With r2SCAN+D3(BJ), we obtain for C4H3N3 (Pc) (at 6 GPa) a calculated smallest direct gap of 4.488 eV.